First-principles data

Formula & Space group & expt. & Method & Result \\
\hline
Cr3Si-type Nb$_3$Sb & - & density 8.83 g/cm³ (β-W) & r2SCAN & ρ 9.03 g cm⁻³; formation energy with respect to competing phases -140 meV atom⁻¹; cohesive energy per atom 5.82 eV/atom; DOS at E$_F$ 0.33 per eV per atom \\
Cu$_3$NiO$_5$ & P$\bar{1}$, No. 2 & - & r2SCAN+U & ρ 6.26 g cm⁻³; formation energy with respect to competing phases 95 meV atom⁻¹ \\
chalcopyrite magnesium silicon arsenide & - & - & r2SCAN & ρ 3.59 g cm⁻³; formation energy with respect to competing phases -21 meV atom⁻¹; cohesive energy per atom 3.45 eV/atom \\
Y$_2$Zn$_2$O$_5$ & Pnma, No. 62 & - & r2SCAN & ρ 5.69 g cm⁻³; formation energy with respect to competing phases 101 meV atom⁻¹; cohesive energy per atom 5.60 eV/atom \\
RhSbTeO6 & P21 & - & r2SCAN+rVV10 & ρ 6.81 g cm⁻³; formation energy with respect to competing phases 65 meV atom⁻¹; cohesive energy per atom 4.35 eV/atom; DOS at E$_F$ 0.13 per eV per atom \\
ScPt$_4$Al & P4/mmm, No. 123 & - & r2SCAN & ρ 15.42 g cm⁻³; cohesive energy per atom 6.19 eV/atom; DOS at E$_F$ 0.182 per eV per atom \\
PbSn$_6$GeS$_8$ & Cm, No. 8 & - & r2SCAN+rVV10 & ρ 5.33 g cm⁻³; formation energy with respect to competing phases 22 meV atom⁻¹; cohesive energy per atom 3.78 eV/atom \\
LaVAs$_2$ & P4/nmm, No. 129 & - & r2SCAN & ρ 6.54 g cm⁻³; cohesive energy per atom 4.66 eV/atom; DOS at E$_F$ 0.364 per eV per atom \\
magnesium selenide & P4$_2$/mnm, No. 136 & MgSe (phase not stated): cohesive energy 662 kJ/mol (heats of formation); MgSe (rock salt, Fm-3m): density 4.21 g/cm³ & r2SCAN & ρ 3.13 g cm⁻³; formation energy with respect to competing phases 30 meV atom⁻¹; cohesive energy per atom 3.56 eV/atom \\
NiZrWN$_4$ & Cmcm, No. 63 & - & r2SCAN & ρ 7.34 g cm⁻³; cohesive energy per atom 6.00 eV/atom \\
half-Heusler ScPtSb & F$\bar{4}$3m, No. 216 & - & r2SCAN & ρ 9.38 g cm⁻³; formation energy with respect to competing phases -265 meV atom⁻¹; cohesive energy per atom 5.37 eV/atom \\
Ca2PbTe3 & I4/mmm & - & r2SCAN+rVV10 & ρ 5.64 g cm⁻³; formation energy with respect to competing phases 11 meV atom⁻¹; cohesive energy per atom 3.94 eV/atom \\
CaMgTe2 & P3m1 & - & r2SCAN+rVV10 & ρ 3.98 g cm⁻³; formation energy with respect to competing phases 115 meV atom⁻¹; cohesive energy per atom 3.62 eV/atom \\
HfZr$_3$C$_2$ & P6$_3$/mmc, No. 194 & - & r2SCAN & ρ 7.87 g cm⁻³; formation energy with respect to competing phases 44 meV atom⁻¹; cohesive energy per atom 7.15 eV/atom; DOS at E$_F$ 0.46 per eV per atom \\
BaBe$_2$N$_2$ & I4/mcm, No. 140 & - & SCAN & ρ 4.55 g cm⁻³ \\
Li$_3$Nb$_3$Mo$_4$B$_{20}$ & Immm, No. 71 & - & r2SCAN & ρ 5.75 g cm⁻³; formation energy with respect to competing phases 40 meV atom⁻¹; cohesive energy per atom 6.23 eV/atom; DOS at E$_F$ 0.22 per eV per atom \\
Zr3O5(O2) & P21/c & - & r2SCAN+rVV10 & ρ 5.90 g cm⁻³; formation energy with respect to competing phases 131 meV atom⁻¹; cohesive energy per atom 7.09 eV/atom \\
In$_2$Al$_3$N$_5$ & C2, No. 5 & - & r2SCAN & ρ 5.17 g cm⁻³; formation energy with respect to competing phases 48 meV atom⁻¹; cohesive energy per atom 4.92 eV/atom \\
GeSiSe$_4$ & C2/m, No. 12 & - & r2SCAN+rVV10 & ρ 4.30 g cm⁻³; formation energy with respect to competing phases 2 meV atom⁻¹; cohesive energy per atom 3.68 eV/atom \\
ZnAl$_2$B$_2$ON$_4$ & P2$_1$, No. 4 & - & r2SCAN & ρ 3.59 g cm⁻³; formation energy with respect to competing phases 89 meV atom⁻¹; cohesive energy per atom 5.77 eV/atom \\
CaMnZnP$_2$ & P2$_1$/m, No. 11 & - & r2SCAN & ρ 3.84 g cm⁻³; formation energy with respect to competing phases 5 meV atom⁻¹; cohesive energy per atom 3.63 eV/atom \\
Mn$_5$Al$_2$Si$_3$ & P4mm, No. 99 & - & r2SCAN & ρ 5.12 g cm⁻³; formation energy with respect to competing phases 93 meV atom⁻¹; cohesive energy per atom 3.99 eV/atom; DOS at E$_F$ 0.44 per eV per atom \\
Ge$_2$SeS & P2$_1$/m, No. 11 & - & r2SCAN+rVV10 & ρ 4.76 g cm⁻³; formation energy with respect to competing phases 30 meV atom⁻¹; cohesive energy per atom 3.72 eV/atom \\
Cu2ZnMnIn2O6 & Pc & - & r2SCAN+U & ρ 5.96 g cm⁻³; formation energy with respect to competing phases 31 meV atom⁻¹ \\
Ni$_2$Cu$_3$Bi$_3$ & P$\bar{3}$, No. 147 & - & r2SCAN+rVV10 & ρ 9.77 g cm⁻³; formation energy with respect to competing phases 53 meV atom⁻¹; cohesive energy per atom 3.68 eV/atom; DOS at E$_F$ 0.50 per eV per atom \\
Rh$_2$WSn & Pmmn, No. 59 & - & r2SCAN & ρ 13.46 g cm⁻³; formation energy with respect to competing phases 281 meV atom⁻¹; cohesive energy per atom 5.59 eV/atom; DOS at E$_F$ 0.45 per eV per atom \\
ZrSi$_4$ & Cmcm, No. 63 & - & r2SCAN & ρ 3.69 g cm⁻³; formation energy with respect to competing phases 175 meV atom⁻¹; DOS at E$_F$ 0.22 per eV per atom \\
WBi$_3$ & Pmma, No. 51 & - & r2SCAN+rVV10 & ρ 11.54 g cm⁻³; formation energy with respect to competing phases 81 meV atom⁻¹; cohesive energy per atom 3.93 eV/atom; DOS at E$_F$ 0.48 per eV per atom \\
Ti$_6$Ni$_5$Ga & P$\bar{1}$, No. 2 & - & r2SCAN & ρ 6.53 g cm⁻³; formation energy with respect to competing phases 40 meV atom⁻¹; cohesive energy per atom 4.91 eV/atom; DOS at E$_F$ 0.74 per eV per atom \\
HgGa$_2$S$_2$ & C2/m, No. 12 & - & r2SCAN+rVV10 & ρ 5.91 g cm⁻³; formation energy with respect to competing phases 79 meV atom⁻¹; cohesive energy per atom 3.13 eV/atom \\
BaMn$_2$BiAs & I4mm, No. 107 & - & r2SCAN & ρ 6.66 g cm⁻³; formation energy with respect to competing phases 20 meV atom⁻¹; cohesive energy per atom 3.48 eV/atom \\
Fe$_2$SBr$_2$ & F222, No. 22 & - & r2SCAN+rVV10 & ρ 4.13 g cm⁻³; formation energy with respect to competing phases 66 meV atom⁻¹; cohesive energy per atom 3.74 eV/atom \\